Relaxed structures from a DFT study of Sb on Cd's site in CdTe (F-43m)

They can include metastable forms and reference structures, such as a clean host or a free molecule. Learned potentials proposed many of the starting structures, and made any amorphous part.

A periodic cell (Cd107SbTe108, net moment 1 μB), relaxed in HSE06:
216
Lattice="0 0 19.6721 0 19.6724 0 -19.6724 0 0" pbc="T T T"
Cd -13.111 0.002 0.005
Cd -6.527 6.527 0.007
Cd -13.113 6.555 0.003
Cd -6.555 13.113 0.003
Cd -0.002 13.11 0.005
Cd -19.663 19.662 0
Sb -12.664 12.664 0.451
Te -18.038 1.645 1.638
Te -11.475 1.644 1.641
Te -4.91 1.651 1.647
Te -14.756 4.918 1.639
Te -8.199 4.919 1.642
Te -1.651 4.91 1.647
Te -18.065 8.165 1.649
Te -11.482 8.212 1.633
Te -4.919 8.199 1.642
Te -8.212 11.482 1.634
Te -1.644 11.474 1.641
Te -18.042 14.779 1.62
Te -4.918 14.756 1.639
Te -14.78 18.042 1.62
Te -1.645 18.038 1.638
Te -8.165 18.065 1.649
Te -14.953 11.325 1.79
Te -11.326 14.953 1.79
Cd -16.402 0.006 3.274
Cd -9.835 0.011 3.281
Cd -3.277 0.004 3.282
Cd -13.118 3.28 3.282
Cd -6.56 3.283 3.283
Cd -0.004 3.277 3.282
Cd -16.398 6.547 3.283
Cd -9.843 6.565 3.272
Cd -3.283 6.56 3.283
Cd -13.133 9.783 3.332
Cd -6.565 9.843 3.272
Cd -0.011 9.835 3.281
Cd -9.783 13.133 3.332
Cd -3.28 13.118 3.281
Cd -16.484 13.171 3.333
Cd -6.547 16.398 3.283
Cd -0.006 16.402 3.274
Cd -13.171 16.484 3.333
Te -14.758 1.64 4.918
Te -8.192 1.642 4.923
Te -1.639 1.639 4.924
Te -18.038 4.912 4.924
Te -11.473 4.919 4.917
Te -4.92 4.92 4.922
Te -8.202 8.202 4.913
Te -1.642 8.192 4.923
Te -11.482 11.482 4.904
Te -4.919 11.473 4.917
Te -14.76 14.76 4.926
Te -1.64 14.758 4.918
Te -18.036 18.036 4.918
Te -4.912 18.038 4.924
Te -14.768 8.151 4.965
Te -18.065 11.467 4.95
Te -8.151 14.767 4.965
Te -11.467 18.065 4.95
Cd -13.118 0.022 6.578
Cd -6.554 0.002 6.561
Cd 0 0 6.562
Cd -16.397 3.274 6.56
Cd -9.833 3.283 6.556
Cd -3.28 3.28 6.559
Cd -13.109 6.527 6.589
Cd -6.562 6.562 6.554
Cd -0.002 6.554 6.561
Cd -16.398 9.832 6.568
Cd -9.843 9.843 6.551
Cd -3.283 9.833 6.556
Cd -13.113 13.113 6.56
Cd -6.527 13.109 6.589
Cd -0.022 13.118 6.578
Cd -16.402 16.402 6.565
Cd -9.833 16.398 6.568
Cd -3.275 16.397 6.56
Te -18.034 1.637 8.202
Te -4.916 1.64 8.2
Te -11.468 1.651 8.205
Te -14.761 4.9 8.215
Te -8.194 4.92 8.195
Te -1.64 4.916 8.2
Te -18.038 8.192 8.204
Te -11.473 8.199 8.197
Te -4.92 8.194 8.195
Te -14.756 11.477 8.197
Te -8.199 11.473 8.197
Te -1.651 11.468 8.205
Te -18.037 14.756 8.2
Te -11.477 14.756 8.197
Te -4.9 14.761 8.215
Te -14.756 18.037 8.2
Te -8.192 18.038 8.204
Te -1.637 18.034 8.202
Cd -16.397 -0.001 9.842
Cd -9.833 0.004 9.838
Cd -3.277 0.001 9.838
Cd -13.118 3.266 9.85
Cd -6.557 3.28 9.835
Cd -0.001 3.277 9.838
Cd -16.397 6.556 9.841
Cd -9.833 6.56 9.832
Cd -3.28 6.557 9.835
Cd -13.118 9.834 9.836
Cd -6.56 9.833 9.832
Cd -0.004 9.833 9.838
Cd -16.394 13.12 9.838
Cd -9.834 13.118 9.836
Cd -3.266 13.118 9.85
Cd -13.12 16.394 9.838
Cd -6.556 16.397 9.841
Cd 0.001 16.396 9.842
Te -14.755 1.629 11.486
Te -8.191 1.639 11.476
Te -1.638 1.638 11.478
Te -18.034 4.914 11.479
Te -11.468 4.91 11.465
Te -4.916 4.916 11.475
Te -14.758 8.197 11.476
Te -8.192 8.192 11.474
Te -1.639 8.191 11.476
Te -18.038 11.477 11.47
Te -11.475 11.474 11.471
Te -4.91 11.468 11.465
Te -14.755 14.755 11.478
Te -8.197 14.758 11.476
Te -1.629 14.755 11.486
Te -18.032 18.032 11.48
Te -11.477 18.038 11.47
Te -4.914 18.034 11.479
Cd -6.554 0 13.115
Cd 0.001 -0.001 13.117
Cd -16.397 3.273 13.116
Cd -9.834 3.277 13.111
Cd -3.277 3.277 13.114
Cd -13.118 6.537 13.093
Cd -6.554 6.554 13.114
Cd 0 6.554 13.115
Cd -16.402 9.841 13.11
Cd -9.835 9.835 13.105
Cd -3.277 9.833 13.111
Cd -19.662 13.116 13.125
Cd -13.111 13.111 13.114
Cd -6.537 13.118 13.093
Cd -16.395 16.394 13.123
Cd -9.841 16.402 13.11
Cd -3.273 16.396 13.116
Cd -13.116 19.662 13.125
Te -11.477 1.645 14.75
Te -8.192 4.911 14.75
Te -11.467 8.165 14.722
Te -4.912 8.192 14.75
Te -14.78 11.495 14.746
Te -8.165 11.466 14.722
Te -1.645 11.477 14.75
Te -11.495 14.78 14.746
Te -18.032 1.635 14.756
Te -4.914 1.637 14.754
Te -14.756 4.915 14.751
Te -1.637 4.914 14.754
Te -18.036 8.198 14.752
Te -18.025 14.751 14.763
Te -4.915 14.756 14.751
Te -14.751 18.025 14.763
Te -8.198 18.036 14.752
Te -1.635 18.032 14.756
Cd -13.171 9.782 16.303
Cd -9.783 13.171 16.303
Cd -9.841 0.006 16.386
Cd -3.273 -0.001 16.391
Cd -13.12 3.277 16.394
Cd -6.556 3.275 16.39
Cd 0.001 3.273 16.391
Cd -9.832 6.547 16.389
Cd -16.402 6.55 16.386
Cd -3.275 6.555 16.39
Cd -6.547 9.832 16.389
Cd -0.006 9.841 16.386
Cd -3.277 13.12 16.394
Cd -16.345 13.187 16.443
Cd -13.187 16.345 16.443
Cd -19.664 16.395 16.393
Cd -6.55 16.402 16.386
Cd -16.395 19.664 16.393
Te -11.326 11.326 17.834
Te -14.755 1.637 18.033
Te -8.197 1.64 18.03
Te -1.629 1.629 18.032
Te -18.037 4.915 18.032
Te -11.477 4.918 18.032
Te -4.9 4.9 18.027
Te -14.76 8.189 18.028
Te -8.151 8.151 18.02
Te -1.64 8.197 18.03
Te -18.042 11.495 18.008
Te -4.918 11.477 18.032
Te -8.189 14.76 18.028
Te -1.637 14.755 18.033
Te -18.025 18.025 18.036
Te -11.495 18.042 18.008
Te -4.915 18.037 18.032
Te -14.657 14.657 18.131
Cd -16.485 9.782 19.616
Cd -16.345 16.345 19.6
Cd -9.782 16.484 19.616
Cd -6.537 0.022 19.669
Cd -16.394 3.277 19.668
Cd -9.834 3.28 19.67
Cd -3.266 3.266 19.669
Cd -0.023 6.537 19.669
Cd -9.784 9.784 19.654
Cd -3.28 9.834 19.67
Cd -3.277 16.394 19.668

A periodic cell (Cd107SbTe108, charge +1), relaxed in HSE06:
216
Lattice="0 0 19.6721 0 19.6724 0 -19.6724 0 0" pbc="T T T"
Cd -13.114 0.026 0.001
Cd -0.009 0.009 0.002
Cd -16.4 3.279 0
Cd -9.83 3.279 0
Cd -3.278 3.278 0
Cd -13.114 6.534 0.001
Cd -6.546 6.546 0.002
Cd -9.786 9.786 0.035
Cd -3.279 9.83 0
Sb -13.109 13.108 0.006
Cd -6.534 13.115 0.001
Cd -0.026 13.114 0.001
Cd -16.446 16.446 0.05
Cd -3.279 16.4 0
Te -18.036 1.641 1.639
Te -11.473 1.646 1.642
Te -4.914 1.644 1.643
Te -14.756 4.913 1.642
Te -8.194 4.917 1.64
Te -1.644 4.914 1.644
Te -11.477 8.186 1.638
Te -4.917 8.195 1.64
Te -8.185 11.477 1.638
Te -1.646 11.473 1.642
Te -18.051 14.754 1.641
Te -4.913 14.756 1.642
Te -1.641 18.036 1.639
Te -14.753 18.051 1.641
Te -18.049 8.18 1.651
Te -14.846 11.399 1.717
Te -11.399 14.846 1.717
Te -8.18 18.049 1.651
Cd -16.406 0.016 3.29
Cd -9.833 0.015 3.282
Cd -3.278 0.004 3.282
Cd -13.115 3.28 3.285
Cd -6.555 3.281 3.282
Cd -0.004 3.279 3.282
Cd -16.396 6.544 3.283
Cd -9.828 6.547 3.287
Cd -3.28 6.555 3.282
Cd -13.079 9.786 3.329
Cd -6.547 9.828 3.287
Cd -0.015 9.833 3.282
Cd -9.786 13.08 3.329
Cd -3.279 13.115 3.285
Cd -16.454 13.158 3.34
Cd -6.544 16.397 3.283
Cd -0.016 16.406 3.29
Cd -13.158 16.454 3.34
Te -14.754 1.641 4.922
Te -8.193 1.642 4.921
Te -1.639 1.639 4.921
Te -18.036 4.915 4.922
Te -11.475 4.917 4.92
Te -4.918 4.918 4.92
Te -14.764 8.184 4.931
Te -8.197 8.197 4.918
Te -1.642 8.194 4.921
Te -18.049 11.464 4.935
Te -11.477 11.477 4.929
Te -4.917 11.475 4.92
Te -14.754 14.755 4.935
Te -8.183 14.764 4.931
Te -1.641 14.754 4.922
Te -18.034 18.034 4.92
Te -11.464 18.049 4.935
Te -4.915 18.036 4.922
Cd -13.117 0.013 6.571
Cd -6.555 0.003 6.56
Cd -0.003 0.003 6.562
Cd -16.397 3.278 6.562
Cd -9.833 3.281 6.56
Cd -3.279 3.279 6.56
Cd -13.113 6.546 6.568
Cd -6.555 6.555 6.56
Cd -0.003 6.555 6.56
Cd -16.396 9.832 6.571
Cd -9.828 9.828 6.568
Cd -3.28 9.833 6.56
Cd -13.114 13.114 6.581
Cd -6.546 13.113 6.569
Cd -0.013 13.117 6.571
Cd -16.405 16.405 6.572
Cd -9.832 16.397 6.571
Cd -3.278 16.397 6.562
Te -18.034 1.639 8.198
Te -11.471 1.644 8.201
Te -4.917 1.64 8.198
Te -14.757 4.914 8.201
Te -8.195 4.918 8.197
Te -1.64 4.917 8.198
Te -18.036 8.193 8.2
Te -11.475 8.195 8.197
Te -4.918 8.195 8.197
Te -14.756 11.473 8.202
Te -8.195 11.475 8.197
Te -1.644 11.471 8.201
Te -18.036 14.754 8.199
Te -11.473 14.756 8.202
Te -4.914 14.757 8.201
Te -14.754 18.036 8.199
Te -8.193 18.036 8.2
Te -1.639 18.034 8.198
Cd -16.397 0.003 9.837
Cd -9.832 0.004 9.836
Cd -3.278 0.002 9.836
Cd -13.115 3.278 9.837
Cd -6.555 3.279 9.836
Cd -0.002 3.278 9.836
Cd -16.397 6.553 9.837
Cd -9.833 6.555 9.834
Cd -3.279 6.555 9.836
Cd -13.115 9.83 9.835
Cd -6.555 9.833 9.834
Cd -0.004 9.832 9.836
Cd -16.4 13.115 9.836
Cd -9.829 13.115 9.835
Cd -3.278 13.115 9.837
Cd -13.115 16.4 9.836
Cd -6.553 16.397 9.837
Cd -0.003 16.397 9.837
Te -14.756 1.641 11.474
Te -8.194 1.639 11.475
Te -1.639 1.639 11.476
Te -18.034 4.917 11.476
Te -11.471 4.914 11.471
Te -4.917 4.917 11.475
Te -14.754 8.193 11.473
Te -8.193 8.193 11.472
Te -1.639 8.194 11.475
Te -18.036 11.476 11.473
Te -11.473 11.473 11.469
Te -4.914 11.471 11.471
Te -14.756 14.756 11.47
Te -8.193 14.754 11.473
Te -1.641 14.756 11.474
Te -18.034 18.034 11.475
Te -11.475 18.036 11.473
Te -4.916 18.034 11.476
Cd -13.112 0.009 13.106
Cd -6.553 0.003 13.112
Cd -0.002 0.002 13.113
Cd -16.397 3.278 13.112
Cd -9.832 3.279 13.11
Cd -3.278 3.278 13.113
Cd -13.117 6.544 13.102
Cd -6.555 6.555 13.112
Cd -0.003 6.553 13.112
Cd -16.406 9.825 13.099
Cd -9.833 9.833 13.1
Cd -3.279 9.832 13.11
Cd -13.114 13.114 13.089
Cd -6.544 13.117 13.102
Cd -0.009 13.113 13.106
Cd -16.395 16.395 13.103
Cd -9.824 16.406 13.099
Cd -3.278 16.397 13.112
Te -11.464 8.18 14.738
Te -14.753 11.473 14.736
Te -8.18 11.464 14.738
Te -18.041 14.762 14.746
Te -11.473 14.753 14.736
Te -14.762 18.041 14.746
Te -18.034 1.64 14.753
Te -11.475 1.641 14.751
Te -4.916 1.639 14.753
Te -14.754 4.916 14.751
Te -8.193 4.915 14.751
Te -1.639 4.916 14.753
Te -18.034 8.195 14.753
Te -4.915 8.193 14.751
Te -1.641 11.476 14.751
Te -4.915 14.754 14.751
Te -8.195 18.034 14.753
Te -1.64 18.034 14.753
Cd -13.158 9.775 16.333
Cd -16.446 13.066 16.341
Cd -9.775 13.158 16.333
Cd -13.065 16.446 16.341
Cd -16.395 0.012 16.392
Cd -9.824 0.016 16.382
Cd -3.278 0.003 16.39
Cd -13.115 3.279 16.387
Cd -6.553 3.278 16.39
Cd -0.003 3.278 16.39
Cd -16.405 6.543 16.382
Cd -9.832 6.544 16.391
Cd -3.278 6.553 16.39
Cd -6.544 9.832 16.391
Cd -0.015 9.825 16.382
Cd -3.279 13.115 16.387
Cd -6.543 16.405 16.383
Cd -0.012 16.395 16.392
Te -11.398 11.398 17.941
Te -14.756 1.645 18.031
Te -8.193 1.641 18.033
Te -1.641 1.641 18.031
Te -18.036 4.916 18.033
Te -11.473 4.913 18.031
Te -4.914 4.914 18.03
Te -14.754 8.18 18.032
Te -8.183 8.183 18.023
Te -1.641 8.193 18.033
Te -18.051 11.474 18.034
Te -4.913 11.473 18.031
Te -14.819 14.819 17.968
Te -8.18 14.755 18.033
Te -1.645 14.756 18.031
Te -18.041 18.042 18.025
Te -4.915 18.036 18.033
Te -11.473 18.051 18.034
Cd -16.454 9.775 19.629
Cd -9.776 16.454 19.629
Cd -6.544 0.013 19.67
Cd -0.013 6.544 19.67

A periodic cell (Cd107SbTe108, charge +2, net moment 1 μB), relaxed in HSE06:
216
Lattice="0 0 19.6721 0 19.6724 0 -19.6724 0 0" pbc="T T T"
Cd -9.836 3.279 0.011
Cd -13.095 6.56 0.002
Cd -6.584 6.578 0.02
Cd -9.837 9.843 0.003
Cd -16.391 9.856 0.002
Cd -3.299 9.862 0.02
Cd -13.108 13.114 0.004
Cd -6.564 13.116 0.003
Cd 0 13.115 0.011
Cd -16.373 16.368 0.021
Cd -9.835 16.387 0.004
Cd -3.281 16.374 0.002
Cd -13.089 19.652 0.021
Cd -6.577 19.67 0.002
Cd -16.326 3.195 0.068
Cd -3.348 3.364 0.069
Cd -0.085 6.627 0.069
Cd -19.588 19.605 0.068
Te -11.474 1.641 1.645
Te -4.914 1.627 1.636
Te -14.758 4.929 1.635
Te -8.198 4.916 1.644
Te -18.021 8.192 1.636
Te -11.474 8.198 1.641
Te -4.92 8.199 1.641
Te -14.753 11.477 1.641
Te -8.197 11.476 1.64
Te -1.637 11.477 1.644
Te -18.035 14.752 1.645
Te -11.474 14.753 1.641
Te -4.919 14.753 1.641
Te -14.752 18.03 1.642
Te -8.198 18.031 1.641
Te -1.651 18.037 1.635
Te -18.034 1.64 1.671
Te -1.638 4.917 1.671
Cd -13.111 3.278 3.283
Cd -6.562 3.279 3.283
Cd 0 3.278 3.326
Cd -16.391 6.56 3.299
Cd -9.837 6.561 3.285
Cd -3.299 6.578 3.305
Cd -13.112 9.839 3.282
Cd -6.564 9.842 3.285
Cd 0 9.841 3.283
Cd -16.39 13.114 3.285
Cd -9.836 13.115 3.282
Cd -3.282 13.116 3.285
Cd -13.108 16.387 3.285
Cd -6.561 16.39 3.282
Cd 0.001 16.39 3.283
Cd -16.373 19.652 3.305
Cd -9.835 19.669 3.285
Cd -3.281 19.67 3.298
Te -14.749 1.641 4.92
Te -8.195 1.639 4.917
Te -1.643 1.635 4.929
Te -18.029 4.922 4.929
Te -11.477 4.918 4.917
Te -4.923 4.916 4.919
Te -14.753 8.198 4.92
Te -8.198 8.198 4.919
Te -1.637 8.202 4.919
Te -18.033 11.474 4.917
Te -11.475 11.475 4.918
Te -4.919 11.476 4.919
Te -14.753 14.753 4.919
Te -8.197 14.754 4.918
Te -1.639 14.755 4.917
Te -18.035 18.028 4.92
Te -11.474 18.032 4.919
Te -4.919 18.031 4.92
Cd -16.382 3.279 6.557
Cd -9.836 3.278 6.557
Cd -3.291 3.279 6.557
Cd -13.109 6.561 6.557
Cd -6.564 6.561 6.558
Cd 0 6.569 6.557
Cd -16.39 9.843 6.556
Cd -9.836 9.84 6.557
Cd -3.282 9.843 6.558
Cd -13.112 13.115 6.557
Cd -6.561 13.115 6.557
Cd 0.001 13.115 6.557
Cd -16.39 16.387 6.558
Cd -9.836 16.39 6.557
Cd -3.282 16.387 6.556
Cd -13.108 19.669 6.558
Cd -6.564 19.669 6.556
Cd 0 19.661 6.557
Te -18.029 1.635 8.186
Te -11.477 1.639 8.198
Te -4.923 1.641 8.195
Te -14.749 4.916 8.196
Te -8.196 4.918 8.198
Te -1.644 4.922 8.185
Te -18.035 8.202 8.195
Te -11.475 8.198 8.196
Te -4.92 8.198 8.195
Te -14.753 11.476 8.196
Te -8.197 11.476 8.196
Te -1.639 11.474 8.198
Te -18.033 14.755 8.198
Te -11.475 14.754 8.197
Te -4.919 14.753 8.196
Te -14.753 18.031 8.196
Te -8.197 18.032 8.196
Te -1.637 18.028 8.195
Cd -13.111 3.279 9.832
Cd -6.562 3.278 9.831
Cd 0 3.279 9.788
Cd -16.373 6.578 9.81
Cd -9.836 6.561 9.829
Cd -3.281 6.56 9.815
Cd -13.109 9.842 9.83
Cd -6.561 9.84 9.832
Cd 0.001 9.841 9.832
Cd -16.39 13.116 9.829
Cd -9.836 13.115 9.833
Cd -3.282 13.115 9.829
Cd -13.112 16.39 9.833
Cd -6.564 16.388 9.83
Cd 0 16.389 9.831
Cd -16.391 19.67 9.816
Cd -9.837 19.669 9.829
Cd -3.299 19.652 9.809
Te -1.638 1.641 11.444
Te -18.034 4.917 11.444
Te -14.758 1.627 11.48
Te -8.198 1.641 11.47
Te -11.474 4.916 11.47
Te -4.914 4.93 11.479
Te -14.752 8.199 11.473
Te -8.198 8.198 11.474
Te -1.652 8.193 11.48
Te -18.035 11.477 11.47
Te -11.475 11.476 11.474
Te -4.92 11.477 11.474
Te -14.753 14.753 11.474
Te -8.198 14.753 11.474
Te -1.637 14.753 11.47
Te -18.021 18.037 11.48
Te -11.474 18.031 11.474
Te -4.92 18.031 11.473
Cd -3.348 3.194 13.045
Cd -16.324 3.364 13.045
Cd -19.588 6.627 13.046
Cd -0.085 19.603 13.045
Cd -9.837 3.279 13.103
Cd -13.089 6.578 13.094
Cd -6.578 6.56 13.112
Cd -9.836 9.843 13.111
Cd -16.373 9.863 13.094
Cd -3.281 9.857 13.112
Cd -13.109 13.116 13.111
Cd -6.564 13.115 13.111
Cd 0 13.115 13.103
Cd -16.391 16.374 13.113
Cd -9.837 16.387 13.111
Cd -3.299 16.368 13.094
Cd -13.095 19.67 13.112
Cd -6.584 19.652 13.094
Te -18.004 1.609 14.724
Te -8.208 4.922 14.75
Te -1.668 4.946 14.725
Te -4.914 8.193 14.742
Te -1.644 11.487 14.75
Te -14.758 18.037 14.743
Te -11.464 1.635 14.75
Te -4.949 1.641 14.755
Te -14.723 4.917 14.756
Te -18.034 8.228 14.755
Te -11.474 8.202 14.756
Te -14.749 11.477 14.756
Te -8.196 11.474 14.754
Te -18.029 14.743 14.75
Te -11.477 14.755 14.754
Te -4.923 14.753 14.756
Te -8.198 18.028 14.756
Te -1.638 18.001 14.755
Cd -16.324 6.627 16.309
Cd -3.349 19.603 16.308
Cd -13.068 3.278 16.394
Cd -6.606 3.279 16.393
Sb 0 3.278 16.394
Cd -9.837 6.569 16.393
Cd -13.111 9.841 16.393
Cd -6.562 9.841 16.394
Cd 0 9.884 16.393
Cd -16.382 13.115 16.393
Cd -9.836 13.115 16.394
Cd -3.291 13.115 16.393
Cd 0 16.346 16.394
Cd -13.111 16.389 16.394
Cd -6.562 16.389 16.393
Cd -9.836 19.661 16.393
Cd -3.348 6.626 16.477
Cd -16.326 19.604 16.477
Te -14.723 1.64 18.032
Te -8.208 1.635 18.037
Te -11.464 4.922 18.037
Te -4.949 4.917 18.031
Te -14.758 8.192 18.045
Te -8.198 8.202 18.031
Te -1.638 8.228 18.031
Te -18.029 11.486 18.037
Te -11.477 11.474 18.033
Te -4.923 11.477 18.031
Te -1.643 14.743 18.037
Te -14.749 14.752 18.031
Te -8.195 14.755 18.033
Te -18.034 18.002 18.032
Te -11.474 18.028 18.031
Te -4.914 18.037 18.045
Te -1.669 1.609 18.062
Te -18.003 4.948 18.063

A periodic cell (Cd107SbTe108, charge +1), relaxed in HSE06:
216
Lattice="0 0 19.6721 0 19.6724 0 -19.6724 0 0" pbc="T T T"
Cd -9.836 3.279 0.006
Cd -13.101 6.561 0.003
Cd -6.572 6.569 0.011
Cd -9.836 9.84 0.004
Cd -16.391 9.851 0.003
Cd -3.29 9.851 0.011
Cd -13.112 13.117 0.003
Cd -6.561 13.115 0.004
Cd 0 13.116 0.006
Cd -16.385 16.383 0.009
Cd -9.838 16.391 0.003
Cd -3.282 16.38 0.004
Cd -13.103 19.664 0.009
Cd -6.572 19.669 0.004
Cd -16.342 3.242 0.052
Cd -3.338 3.32 0.059
Cd -0.043 6.616 0.059
Cd -19.636 19.62 0.053
Te -11.474 1.639 1.642
Te -8.199 4.918 1.643
Te -11.472 8.2 1.643
Te -4.919 8.198 1.641
Te -14.751 11.479 1.643
Te -8.197 11.476 1.642
Te -1.639 11.478 1.643
Te -18.033 14.753 1.642
Te -11.475 14.754 1.642
Te -4.921 14.751 1.643
Te -14.754 18.033 1.64
Te -8.2 18.03 1.643
Te -18.034 1.641 1.652
Te -4.934 1.628 1.656
Te -14.741 4.928 1.653
Te -1.64 4.918 1.655
Te -18.022 8.212 1.655
Te -1.649 18.019 1.654
Cd -13.104 3.277 3.29
Cd -6.571 3.281 3.292
Cd 0 3.279 3.302
Cd -16.39 6.561 3.292
Cd -9.836 6.561 3.283
Cd -3.289 6.568 3.293
Cd -13.112 9.839 3.281
Cd -6.561 9.839 3.282
Cd -0.002 9.849 3.291
Cd -16.39 13.117 3.282
Cd -9.836 13.115 3.281
Cd -3.282 13.114 3.283
Cd -19.67 16.382 3.29
Cd -13.113 16.391 3.281
Cd -6.56 16.391 3.282
Cd -16.385 19.664 3.29
Cd -9.838 19.669 3.282
Cd -3.282 19.669 3.293
Te -14.752 1.639 4.919
Te -8.201 1.636 4.922
Te -1.641 1.637 4.923
Te -18.031 4.92 4.923
Te -11.471 4.921 4.922
Te -4.921 4.918 4.92
Te -14.751 8.2 4.921
Te -8.196 8.198 4.919
Te -1.639 8.2 4.92
Te -18.029 11.48 4.922
Te -11.474 11.476 4.919
Te -4.919 11.475 4.919
Te -14.752 14.754 4.918
Te -8.197 14.753 4.919
Te -1.642 14.75 4.922
Te -18.033 18.031 4.919
Te -11.475 18.031 4.918
Te -4.921 18.029 4.922
Cd -16.387 3.279 6.557
Cd -9.836 3.279 6.558
Cd -3.285 3.279 6.557
Cd -13.11 6.561 6.558
Cd -6.56 6.561 6.558
Cd 0 6.564 6.557
Cd -16.39 9.841 6.557
Cd -9.836 9.839 6.558
Cd -3.282 9.839 6.558
Cd -13.113 13.115 6.557
Cd -6.56 13.115 6.558
Cd 0 13.114 6.558
Cd -16.39 16.391 6.556
Cd -9.836 16.392 6.557
Cd -3.282 16.389 6.558
Cd -13.112 19.669 6.556
Cd -6.562 19.669 6.558
Cd 0 19.666 6.557
Te -18.03 1.637 8.191
Te -11.472 1.636 8.193
Te -4.921 1.64 8.195
Te -14.75 4.918 8.194
Te -8.198 4.921 8.195
Te -1.641 4.92 8.191
Te -18.033 8.2 8.194
Te -11.474 8.198 8.197
Te -4.919 8.198 8.196
Te -14.752 11.476 8.197
Te -8.197 11.475 8.197
Te -1.642 11.478 8.195
Te -18.029 14.751 8.193
Te -11.474 14.753 8.196
Te -4.919 14.753 8.197
Te -14.751 18.03 8.194
Te -8.197 18.031 8.197
Te -1.639 18.029 8.195
Cd -13.102 3.281 9.823
Cd -6.567 3.277 9.826
Cd 0 3.279 9.81
Cd -16.382 6.57 9.82
Cd -9.835 6.561 9.833
Cd -3.28 6.559 9.824
Cd -19.67 9.846 9.826
Cd -13.111 9.84 9.833
Cd -6.559 9.838 9.834
Cd -16.39 13.115 9.832
Cd -9.836 13.115 9.834
Cd -3.282 13.114 9.833
Cd -13.112 16.391 9.833
Cd -6.561 16.39 9.833
Cd -0.002 16.382 9.824
Cd -16.391 19.67 9.822
Cd -9.836 19.669 9.832
Cd -3.29 19.661 9.821
Te -14.739 1.628 11.46
Te -8.199 1.64 11.472
Te -1.639 1.638 11.458
Te -18.031 4.918 11.457
Te -11.473 4.918 11.472
Te -4.927 4.926 11.466
Te -14.753 8.198 11.474
Te -8.197 8.199 11.474
Te -1.647 8.207 11.466
Te -18.033 11.478 11.472
Te -11.474 11.475 11.474
Te -4.919 11.476 11.474
Te -14.751 14.752 11.473
Te -8.196 14.753 11.474
Te -1.639 14.752 11.472
Te -18.022 18.018 11.461
Te -11.472 18.03 11.473
Te -4.919 18.032 11.474
Cd -3.331 3.232 13.062
Cd -16.333 3.324 13.055
Cd -9.837 3.279 13.108
Cd -19.624 6.611 13.061
Cd -13.1 6.569 13.103
Cd -6.569 6.559 13.113
Cd -9.835 9.84 13.111
Cd -3.28 9.848 13.113
Cd -16.382 9.852 13.103
Cd -13.111 13.115 13.111
Cd -6.561 13.114 13.111
Cd 0 13.116 13.108
Cd -16.39 16.38 13.112
Cd -9.836 16.39 13.111
Cd -3.29 16.379 13.104
Cd -0.044 19.614 13.056
Cd -13.101 19.669 13.112
Cd -6.573 19.661 13.103
Te -17.956 1.565 14.666
Te -1.703 4.984 14.687
Te -4.927 8.206 14.746
Te -14.741 18.02 14.745
Te -11.47 1.637 14.752
Te -4.935 1.638 14.755
Te -14.737 4.919 14.754
Te -8.202 4.92 14.752
Te -18.031 8.215 14.754
Te -11.473 8.2 14.754
Te -14.75 11.478 14.754
Te -8.198 11.478 14.752
Te -1.641 11.481 14.752
Te -18.031 14.749 14.752
Te -11.472 14.751 14.752
Te -4.921 14.752 14.754
Te -8.199 18.029 14.754
Te -1.64 18.017 14.754
Cd -16.333 6.618 16.349
Sb -19.667 3.273 16.401
Cd -13.091 3.279 16.394
Cd -6.583 3.279 16.394
Cd -9.837 6.564 16.393
Cd -3.33 6.609 16.44
Cd -13.102 9.849 16.391
Cd -6.567 9.846 16.396
Cd 0 9.862 16.394
Cd -16.387 13.116 16.393
Cd -9.836 13.114 16.393
Cd -3.285 13.116 16.393
Cd -13.104 16.383 16.396
Cd -6.571 16.38 16.391
Cd 0 16.37 16.394
Cd -16.342 19.621 16.431
Cd -3.339 19.612 16.351
Cd -9.836 19.666 16.393
Te -14.741 1.641 18.032
Te -8.203 1.637 18.035
Te -11.47 4.92 18.035
Te -4.935 4.917 18.034
Te -14.738 8.213 18.044
Te -8.199 8.2 18.033
Te -1.638 8.214 18.034
Te -18.03 11.482 18.035
Te -11.472 11.48 18.037
Te -4.921 11.478 18.033
Te -1.641 14.749 18.035
Te -14.752 14.753 18.033
Te -8.201 14.75 18.037
Te -18.035 18.021 18.032
Te -11.474 18.031 18.033
Te -4.935 18.016 18.044
Te -1.73 1.559 18.112
Te -17.954 5.007 18.109
